Simulation summary

| Formula | Space group | Theory | Computed band gap [eV] | observed |
|---|---|---|---|---|
| Cu2ZnSiS4 | #7 | HSE06 | 3.06 | Cu2ZnSiS4 (wurtz-stannite, Pmn21): band gap = 2.97 eV (300 K, indirect) |
| NiZn | #63 | r2SCAN | 0.00 | - |
| Al5Si4C4N5 | #36 | r²SCAN+rVV10 | 3.00 | - |
| α′-P4Se3 | Pnma | DD-r²SCANH with spin-orbit coupling | 3.14 | - |
| Cs4MgSe3 | #2 | HSE06 | 3.08 | - |
| Ag2MgSn2Cl8 | #2 | HSE06 | 3.83 | - |
| InTi4N5 | #166 | r2SCAN | 0.00 | - |
| Li7GaNb2O10 | #2 | r2SCAN | 4.26 | - |
| CsTaWN4 | #173 | r²SCAN+rVV10 | 2.05 | - |
| Rb3MgScHfO6 | #188 | r²SCAN+rVV10 | 4.31 | - |
| CuTcO4 | #33 | r²SCAN+U+rVV10 | 1.52 | - |
| AgCSO3F3 | #148 | HSE06 | 4.72 | - |
| Pb4Al2O7 | #147 | HSE06 | 2.43 | - |
| CuTiTaO5 | Pnma | HSE06 | 2.33 | - |
| H2SiCO | #24 | HSE06 | 6.88 | - |
| Mg2SnSiN4 | #7 | an optimally tuned hybrid with spin-orbit coupling | 4.17 | - |